DFT results

trigonal RbCdInCl₆ (P312, No. 149) was studied in PBEsol0+SOC, where its calculated energy gap equals 5.63 eV.

monoclinic Sn₂Pt₂S₂Te₅Se (Cm, No. 8) was studied in r²SCAN (remark: doubtful: it relaxed to a cell whose proportions differ from the given one's by over 8%), where its Debye temperature from elastic constants equals 166.4 K.

tetragonal LiAgB₂S₄ (I4̄, No. 82) was studied in r²SCAN, where its heat of formation equals -0.64 eV per atom.

ZrSn2S4Se2 (Cm) was studied in r2SCAN+D3(BJ) (remark: without LO-TO splitting), where its highest Γ-point phonon frequency equals 329 cm-1.

Within r²SCAN, trigonal LiCaZnF₆ (P312, No. 149) (with the lattice vectors of LiSrZnF₆) is found to have a mean distance to the closest neighbouring atom of 2.015 Å and an average distance from the Ca site to its 6 nearest neighbors of 2.352 Å.

tetragonal AgTl₄AlSe₈ (P4̄2m, No. 111) (with the lattice vectors of AgIn₄AlSe₈) was studied in PBEsol, where its lowest optical phonon frequency at Γ (imaginary shown as negative) equals 24.39 cm-1.

Mg4ZnS5 (R-3m) was studied in AM05, where its electron effective mass m* equals 0.35 mₑ.

Within r2SCAN+rVV10, orthorhombic RuRh₅ (Cmmm, No. 65) is found to have a heat of formation of 0.01 eV per atom.

tetragonal AgCd₂GaSe₄ (I4̄2m, No. 121) was studied in r2SCAN+D3(BJ)-ATM (remark: doubtful: it includes the strain energy of another functional's geometry), where its heat of formation equals -0.63 eV per atom.

Within M06-SX, hexagonal Pd₆InSb (P6̄m2, No. 187) is found to have a near-Fermi-level density of states (DOS, window half-width ≈ 0.2 eV) of 0.240 states/eV per atom.

Ga3Al5As4Bi4 (R3m) (on the lattice of Ga3Al5As4Sb4) was studied in PBE0 (remark: doubtful: the k-mesh, or the interpolation on it, may be too coarse), where its calculated energy gap equals 0.19 eV.

orthorhombic Ta₃Mo (Immm, No. 71) (with the lattice vectors of Zr₃Mo) was studied in HSE06 (remark: without LO-TO splitting), where its highest Γ-point phonon frequency equals 165 cm-1.

Ag3AuSe2 (R32) (+1% uniaxial strain along [11-20]) was studied in PET-MAD-S 1.6 (machine-learned potential) (remark: without LO-TO splitting), where its highest Γ-point phonon frequency equals 201 cm-1.

cubic Au₄Si (Im3̄m, No. 229) was studied in PBEsol, where its calculated energy gap equals 0.00 eV.

Within B3PW91, CeNI (P4/nmm) is found to have a calculated energy gap of 2.56 eV.

Within LDA, cubic CaTiIrIn (F4̄3m, No. 216) is found to have a calculated Eg (direct) of 1.125 eV.